DFT results

LAK ΔSCF on r2SCAN geometries predicts that a Ga atom (with a share of the trapped electrons; neighbours O at 1.87, 1.92 and 1.98 Å; nearest metal Ga at 2.45 Å; 1.82 Å from the defect) at an O vacancy holding one H (charge -1; as H on metal; the missing O was bonded to 3 Ga; nearest metals Ga at 1.7 Å, Ga at 1.8 Å, Ga at 2.2 Å, Zn at 2.9 Å and Ga at 3.1 Å) in a-Ga-Zn-O (cation ratio Ga:Zn = 2:1) (remark: not checked against measurements; a learned potential made the glass; metals trap two of the electrons; without the cell's charged background, about 0.2 eV higher per unit of positive charge) has a Ga 2p chemical shift in binding energy, referenced to the average of all Ga sites in the defect-free film of -0.19 eV.
r2SCAN ΔSCF gives a Ga atom (neighbours O at 1.87, 1.90, 1.98, 2.00 and 2.09 Å; nearest metal In at 3.08 Å; 2.7 Å from the defect) at interstitial H (charge +1; as a hydroxyl; nearest metals Ga at 2.3 Å, In at 2.4 Å, In at 2.6 Å, Ga at 2.7 Å and In at 2.9 Å) in a-In-Ga-O (cation ratio In:Ga = 1:2) (remark: not checked against measurements; a learned potential made the glass; without the cell's charged background, about 0.2 eV higher per unit of positive charge) a Ga 2p chemical shift in binding energy, referenced to the average of all Ga sites in the defect-free film of -0.03 eV.
r2SCAN ΔSCF gives a Ga atom (with a share of the trapped electrons; neighbours O at 1.90, 1.94 and 1.96 Å; nearest metal In at 2.65 Å; 4.07 Å from the defect) at interstitial H (charge -1; as a hydroxyl; nearest metals Ga at 2.3 Å, Ga at 2.4 Å, In at 2.7 Å, In at 2.8 Å and In at 3.0 Å) in amorphous In-Ga-Zn oxide (In:Ga:Zn = 2:3:1) (remark: not checked against measurements; a learned potential made the glass; metals trap two of the electrons, and in HSE06 such forms are almost never as stable as charge +1; includes a lasting rearrangement of the glass; without the cell's charged background, about 0.2 eV higher per unit of positive charge) a Ga 2p chemical shift in binding energy, referenced to the average of all Ga sites in the defect-free film of -0.34 eV.
HSE06 ΔSCF on r2SCAN geometries gives the nearest metal to an H on metal at an O vacancy holding one H (charge +1) in a-Ga-Zn-O (cation ratio Ga:Zn = 5:1) (remark: not checked against measurements; a learned potential made the glass; without the cell's charged background, about 0.2 eV higher per unit of positive charge; some sites include a lasting rearrangement of the glass) a Ga 2p BE shift vs. the defect-free film's Ga mean (average of 24 Ga sites) of 0.07 eV, a ΔE$_B$(Ga 2p) relative to the Ga average in the defect-free film (minimum of 24 Ga sites) of -0.68 eV and a XPS binding-energy shift of Ga 2p from the gallium average in the defect-free film (highest value among 24 sites where the probed atom is Ga) of 0.71 eV.
HSE06 ΔSCF on r2SCAN geometries predicts that a Ga atom (with a share of the trapped electrons; neighbours O at 1.90, 1.96 and 1.96 Å; nearest metal Ga at 2.48 Å; 2.41 Å from the defect) at interstitial H (charge -1; as a hydroxyl; nearest metals Ga at 2.4 Å, Ga at 2.5 Å, In at 2.6 Å, Ga at 3.0 Å and Ga at 3.1 Å) in a-In-Ga-O (cation ratio In:Ga = 1:5) (remark: not checked against measurements; a learned potential made the glass; metals trap two of the electrons, and in HSE06 such forms are almost never as stable as charge +1; without the cell's charged background, about 0.2 eV higher per unit of positive charge) has a Ga 2p chemical shift in binding energy, referenced to the average of all Ga sites in the defect-free film of -0.32 eV.